LAK gives Hf3 O8 Zr1 (I4̄2m, tetragonal) (+2% equibiaxial strain in (001), other strain components zero) (remark: doubtful) a hole mass (harmonic mean over directions) of 1.465 m_e.

DFT-r2SCAN gives O2 Sc3 Sn1 (P6₃/mmc, hexagonal) a lattice constant a of 3.219 Å, a lattice constant c of 19.67 Å, a density of 5.375 g/cm³, a mean distance to the nearest neighbour of 2.372 Å, a shortest distance from Sn to its first shell of neighbours of 3.010 Å and a longest distance from Sn to its first shell of neighbours of 3.219 Å.

DFT-r2SCAN gives Ba4 O3 (R3̄m, rhombohedral) (under 2 GPa pressure) a volume of 25.1 Å³/atom.

PET-MAD-S 1.6 (machine-learned potential) gives Cd1 N2 Zr1 (P3m1, trigonal) an elastic constant C44 of 14.00 GPa, a Poisson's ratio (Hill average) of 0.368, a longitudinal speed of sound in a polycrystal of 5.768 km/s, a transverse speed of sound in a polycrystal of 2.638 km/s and an elastic Debye temperature of 368.5 K.